Simulation summary

InMg₂Rh₄Ti (#123), silicon incorporated on the indium sublattice (Si_{In}), 1 in 4 by r2SCAN+D3(BJ) → density of states within about 0.4 eV of the Fermi energy 0.236 states/eV per atom
Au₄Ba₃La (#123) by MS1 → density of states within about 0.4 eV of the Fermi energy 0.724 states/eV per atom
La2Au3Zn6 (P31m) by DFT-PBEsol → density of states within about 0.4 eV of the Fermi energy 0.572 states/eV per atom
CN₂NbZr₂ (#164), silicon incorporated on the carbon sublattice (Si_{C}), 25% Si by DFT-PBEsol → density of states within about 0.4 eV of the Fermi energy 0.340 states/eV per atom